Calculated properties

We ran GGA-PBE on ordered PbS0.2Te0.8 (I4/mmm) (-1.5% isotropic strain within the (001) plane) and found that its volume is 33.0 Å³ per atom.

When SnTiO2Se (Pmm2) (at 15 GPa) is calculated with PET-MAD-S 1.6 (machine-learned potential), the volume is 14.5 Å³ per atom.